Calculated properties

- AuPb4 (Ccce), initial space group Aea2: EAM (force field) E − E(Ccce) 0.000 meV atom⁻¹